{"compound": "Fe6Co6NiPd", "space_group": "Amm2", "method": "EAM (force field)", "transverse wave speed c_T in a polycrystalline solid [km s⁻¹]": 2.639, "elastic-constant Debye temperature T_D [K]": 390.2}